With DFT-PBEsol, we obtain for a (112̄0) slab of TiCoAl₂ (roughly 8 angstroms thick, using the ordered phase's crystallographic axes, outermost aluminum atoms replaced by gallium) a mean distance to the nearest neighbour of 2.470 Å, a height between the outermost atoms of 7.017 Å and a distance from a replaced site to the nearest atom of the rest of the film of 2.449 Å.

With DFT-r2SCAN, we obtain for a Mn₂Ni₄Zn₃(100) slab (C2/m) (slab thickness = 11.2 Å) a magnetic moment of 1.00 μB per atom.

Calculations on a sheet of Al6TeSe5 with DFT-r2SCAN yield an ionization energy of 5.48 eV.

Calculations on Ag₂CdSnTeS₂Se (Cm) with DFT-PBEsol yield a reflectance at 589 nm of 26.25 %, a refractive index at 589 nm of 2.828, an extinction coefficient at 589 nm of 0.829, a refractive index at 193 nm of 1.830 and an extinction coefficient at 193 nm of 2.048.